First-principles data

| Compound | Symmetry | Functional | Atomic volume [A^3/atom] |
|---|---|---|---|
| SrInP | P4/nmm, tetragonal | DFT-PBEsol | 27.9 |
| SnSiGe2C | Cm, monoclinic | DFT-r2SCAN | 19.3 |